DFT results

We ran HSE06 + SOC on holes in the valence band of cubic CaAuBi and found that its Seebeck coefficient at 900 K and a carrier concentration of 1e+18 cm⁻³ is -77 uV/K, its Seebeck coefficient at 900 K and a carrier concentration of 1e+19 cm⁻³ is -76 uV/K, its Seebeck coefficient at 900 K and a carrier concentration of 1e+20 cm⁻³ is -69 uV/K and its Seebeck coefficient at 900 K and a carrier concentration of 1e+21 cm⁻³ is 33 uV/K.
We ran HSE06 + SOC on electrons in BaSr2As2 (space group P-3m1) and found that its Seebeck coefficient at 900 K and a carrier concentration of 1e+18 cm⁻³ is -700 uV/K, its Seebeck coefficient at 900 K and a carrier concentration of 1e+19 cm⁻³ is -502 uV/K, its Seebeck coefficient at 900 K and a carrier concentration of 1e+20 cm⁻³ is -307 uV/K and its Seebeck coefficient at 900 K and a carrier concentration of 1e+21 cm⁻³ is -132 uV/K.
When holes in the valence band of Pd2Sb (space group Cmc21) is calculated with r²SCAN + SOC (remark: The undoped crystal's own electrons and holes change the coefficient by 10 μV/K or more up to 10²¹ per cm³ at 300 K, up to 10²¹ at 600 K and up to 10²¹ at 900 K, and the second set's often at heavier doping and lower temperature too. Those values, of which some even have their sign reversed, hang on the overlap, and on giving electrons and holes the same relaxation time. HSE06 gives these bands no gap), the Seebeck coefficient at 900 K and a carrier concentration of 1e+18 cm⁻³ is 7 uV/K, the Seebeck coefficient at 900 K and a carrier concentration of 1e+19 cm⁻³ is 7 uV/K, the Seebeck coefficient at 900 K and a carrier concentration of 1e+20 cm⁻³ is 7 uV/K and the Seebeck coefficient at 900 K and a carrier concentration of 1e+21 cm⁻³ is 13 uV/K.
When negative charge carriers (e⁻) in BaAl2(P2O7)2 (space group P-1) is calculated with r²SCAN + SOC, the Seebeck coefficient at 900 K and a carrier concentration of 1e+18 cm⁻³ is -583 uV/K, the Seebeck coefficient at 900 K and a carrier concentration of 1e+19 cm⁻³ is -385 uV/K, the Seebeck coefficient at 900 K and a carrier concentration of 1e+20 cm⁻³ is -196 uV/K and the Seebeck coefficient at 900 K and a carrier concentration of 1e+21 cm⁻³ is -48 uV/K.
When negative charge carriers (e⁻) in CaAl4O7 (space group C2/c) is calculated with HSE06 + SOC, the Seebeck coefficient at 900 K and a carrier concentration of 1e+18 cm⁻³ is -528 uV/K, the Seebeck coefficient at 900 K and a carrier concentration of 1e+19 cm⁻³ is -332 uV/K and the Seebeck coefficient at 900 K and a carrier concentration of 1e+20 cm⁻³ is -151 uV/K.
We ran HSE06 + SOC on negative charge carriers (e⁻) in AgSc(SeO4)2 (space group C2/m) and found that its Seebeck coefficient at 900 K and a carrier concentration of 1e+18 cm⁻³ is -600 uV/K, its Seebeck coefficient at 900 K and a carrier concentration of 1e+19 cm⁻³ is -404 uV/K, its Seebeck coefficient at 900 K and a carrier concentration of 1e+20 cm⁻³ is -225 uV/K and its Seebeck coefficient at 900 K and a carrier concentration of 1e+21 cm⁻³ is -99 uV/K.
We ran HSE06 + SOC on holes in the valence band of Li2CrO4 (space group R-3) (remark: The holes are so heavy that they may hop rather than move in bands, which the calculation assumes) and found that its Seebeck coefficient at 900 K and a carrier concentration of 1e+18 cm⁻³ is 851 uV/K, its Seebeck coefficient at 900 K and a carrier concentration of 1e+19 cm⁻³ is 653 uV/K, its Seebeck coefficient at 900 K and a carrier concentration of 1e+20 cm⁻³ is 454 uV/K and its Seebeck coefficient at 900 K and a carrier concentration of 1e+21 cm⁻³ is 255 uV/K.
When holes in the valence band of SrLaTa2O3N3 (space group P1) is calculated with r²SCAN + SOC, the Seebeck coefficient at 900 K and a carrier concentration of 1e+18 cm⁻³ is 733 uV/K, the Seebeck coefficient at 900 K and a carrier concentration of 1e+19 cm⁻³ is 543 uV/K, the Seebeck coefficient at 900 K and a carrier concentration of 1e+20 cm⁻³ is 345 uV/K and the Seebeck coefficient at 900 K and a carrier concentration of 1e+21 cm⁻³ is 146 uV/K.
We ran HSE06 + SOC on holes in the valence band of GaNbF6 (space group R-3) and found that its Seebeck coefficient at 900 K and a carrier concentration of 1e+18 cm⁻³ is 789 uV/K, its Seebeck coefficient at 900 K and a carrier concentration of 1e+19 cm⁻³ is 590 uV/K, its Seebeck coefficient at 900 K and a carrier concentration of 1e+20 cm⁻³ is 392 uV/K and its Seebeck coefficient at 900 K and a carrier concentration of 1e+21 cm⁻³ is 195 uV/K.
When holes in the valence band of Ba4Zr3TiO12 (space group P4/mmm) is calculated with r²SCAN + SOC, the Seebeck coefficient at 900 K and a carrier concentration of 1e+18 cm⁻³ is 849 uV/K, the Seebeck coefficient at 900 K and a carrier concentration of 1e+19 cm⁻³ is 650 uV/K, the Seebeck coefficient at 900 K and a carrier concentration of 1e+20 cm⁻³ is 452 uV/K and the Seebeck coefficient at 900 K and a carrier concentration of 1e+21 cm⁻³ is 255 uV/K.
We ran r²SCAN + SOC on negative charge carriers (e⁻) in NdB3O6 (space group C2/c) and found that its Seebeck coefficient at 900 K and a carrier concentration of 1e+18 cm⁻³ is -798 uV/K, its Seebeck coefficient at 900 K and a carrier concentration of 1e+19 cm⁻³ is -600 uV/K, its Seebeck coefficient at 900 K and a carrier concentration of 1e+20 cm⁻³ is -401 uV/K and its Seebeck coefficient at 900 K and a carrier concentration of 1e+21 cm⁻³ is -202 uV/K.
When holes in the valence band of TlIO3 (space group R3m) is calculated with HSE06 + SOC, the Seebeck coefficient at 900 K and a carrier concentration of 1e+18 cm⁻³ is 724 uV/K, the Seebeck coefficient at 900 K and a carrier concentration of 1e+19 cm⁻³ is 526 uV/K, the Seebeck coefficient at 900 K and a carrier concentration of 1e+20 cm⁻³ is 334 uV/K and the Seebeck coefficient at 900 K and a carrier concentration of 1e+21 cm⁻³ is 181 uV/K.